formula  space group  method  density of states within about 0.4 eV of the Fermi level [states/eV per atom]
Pd3Au  R-3m  WC  1.410